Computed values

According to r2SCAN with spin–orbit coupling, tetragonal InTlCl4 in #141 has a spin-orbit-induced spin splitting in the valence band of 0.00 meV, a VB spin-splitting coefficient α of 0.00 eV Å, a CB spin splitting of 0.00 meV and a k-linear conduction-band spin-splitting coefficient of 0.00 eV Å. At the r2SCAN+rVV10 level, monoclinic C2HCsN8 in #7 shows an electron effective mass along [100] of 2.9 mₑ and a b-axis electron effective mass of 6.9 mₑ. According to r2SCAN+rVV10, CsKGeTe3 in P-1 has a nearest-neighbour Ge–Te distance of 2.53 Å, a nearest-neighbour K–Te distance of 3.43 Å and a nearest-neighbour Cs–Te distance of 3.79 Å. According to DFT-r2SCAN, rhombohedral YLa2 in #166 has a formation energy per atom of 0.0 eV atom⁻¹. At the DFT-HSE06 level, cubic Be3Mg2K2F12 in #198 shows a calculated smallest direct gap of 9.48 eV and a calculated fundamental gap including spin–orbit effects of 9.47 eV. At the r2SCAN+rVV10 level, rhombohedral U3PaTl3S8 in #166 shows a hull distance of 66 meV per atom, a cohesive energy Ec of 5.19 eV atom⁻¹, a calculated density of 7.01 g/cc and a ΔEf with SOC of -1.377 eV atom⁻¹. According to DFT-r2SCAN, BaIn2Ga4 in Immm has an electronic density of states at the Fermi level N(EF) of 0.37 per eV per atom. According to DFT-r2SCAN, monoclinic AgCu4As3O12 in #15 has a magnetic moment per atom of 0.0 μB per atom. At the r2SCAN shifted to the HSE06 gap level, cubic AlOsFeNb in #216 shows an α_direct at λ = 589 nm of 29 per μm and a maximum theoretical PV efficiency for a 0.5-micrometer-thick absorber (direct absorption only) of 26.2 %. At the r2SCAN+rVV10 level, monoclinic AuCuRb2I6 in #12 shows a calculated band gap of 0.6 eV. According to r2SCAN with spin–orbit coupling, tetragonal lithium persulfide in #136 has a spin-orbit-induced spin splitting in the valence band of 0.00 meV, a VB spin-splitting coefficient α of 0.00 eV Å, a CB spin splitting of 0.00 meV and a k-linear conduction-band spin-splitting coefficient of 0.00 eV Å. At the DFT-r2SCAN level, LaPdCrO6 in P-31c shows a Pugh's ratio B/G of 3.13, a longitudinal wave velocity of 6.13 km s⁻¹, a transverse acoustic velocity of 2.90 km s⁻¹, a vm of 3.27 km s⁻¹, a Debye temp. of 416 K and a theoretical minimum κL of 1.2 W/m-K.